Calculated properties

| Crystal | Space group | System | Theory | Result |
|---|---|---|---|---|
| wurtzite InP | P63mc | -3% biaxial strain in the (10-10) plane | Vashishta (force field) | energy relative to the unstrained structure 15.68 meV atom⁻¹; average in-plane stress (tensile positive) -3.165 GPa |
| Al4CO4 | Cmc21 | +0.5% biaxial strain in the (001) plane | r2SCAN | energy relative to the unstrained structure 0.496 meV atom⁻¹; average in-plane stress (tensile positive) 1.282 GPa |
| ordered Mg₀.₅Zn₀.₅O | Cmmm | (001) in-plane biaxial strain of +0.5% | PBEsol+D3(BJ)+U | energy relative to the unstrained structure 0.140 meV atom⁻¹; average in-plane stress (tensile positive) 0.645 GPa |
| ZnAl₂Se₄ | P-42m | -0.75% [110] uniaxial strain | r2SCAN+rVV10 | energy relative to the unstrained structure 0.394 meV atom⁻¹; axial stress under uniaxial loading (tensile positive) -0.717 GPa |
| tetragonal zircon BiVO₄ | - | +1.5% [001] uniaxial strain | revTPSS | energy relative to the unstrained structure 2.056 meV atom⁻¹; axial stress under uniaxial loading (tensile positive) 3.131 GPa |
| Ca₃N₂ | P-3m1 | (10-10) in-plane biaxial strain of +1.2% | PBEsol | energy relative to the unstrained structure 0.769 meV atom⁻¹; average in-plane stress (tensile positive) 0.622 GPa |
| MgGeP2O8 | C2/m | -1% uniaxial strain along [001] | r2SCAN | energy relative to the unstrained structure 0.403 meV atom⁻¹; axial stress under uniaxial loading (tensile positive) -1.238 GPa |
| Sc2ZrPdPt2 | C2/c | -1% biaxial strain in the (001) plane | SevenNet-0 (machine-learned potential) | energy relative to the unstrained structure 1.839 meV atom⁻¹; average in-plane stress (tensile positive) -1.538 GPa |
| LaRh₂Si₂N | I4/mmm | (100) in-plane biaxial strain of +3% | PET-OMAD-S (machine-learned potential) | energy relative to the unstrained structure 21.15 meV atom⁻¹; average in-plane stress (tensile positive) 7.112 GPa |
| Ga₂AlN₃ | Imm2 | +2% equibiaxial strain in (001), other strain components zero | r2SCAN | energy relative to the unstrained structure 11.55 meV atom⁻¹; average in-plane stress (tensile positive) 8.242 GPa |
| ordered Cd₀.₂Zn₀.₈Te | P3m1 | +2% equibiaxial strain in (0001), other strain components zero | bond-order (force field) | energy relative to the unstrained structure 7.184 meV atom⁻¹; average in-plane stress (tensile positive) 1.901 GPa |
| ordered Si₀.₅Ge₀.₅Cl₂ | Pmn2₁ | (100) in-plane biaxial strain of +1% | LDA | energy relative to the unstrained structure 0.385 meV atom⁻¹; average in-plane stress (tensile positive) 0.251 GPa |
| Cd3Se2Te | P3m1 | -1.5% biaxial strain in the (0001) plane | r2SCAN | energy relative to the unstrained structure 3.449 meV atom⁻¹; average in-plane stress (tensile positive) -1.204 GPa |
| Al₃NAs₂ | I-4m2 | (001) in-plane biaxial strain of +3% | LDA | energy relative to the unstrained structure 13.47 meV atom⁻¹; average in-plane stress (tensile positive) 4.167 GPa |
| ZnIn₂TiO₆ | R3 | -4.5% [0001] uniaxial strain | vdW-DF-cx | energy relative to the unstrained structure 11.66 meV atom⁻¹; axial stress under uniaxial loading (tensile positive) -6.866 GPa |
| Cu₃TaS₂Te₂ | Cmm2 | +3% [010] uniaxial strain | PBEsol | energy relative to the unstrained structure 3.980 meV atom⁻¹; axial stress under uniaxial loading (tensile positive) 1.877 GPa |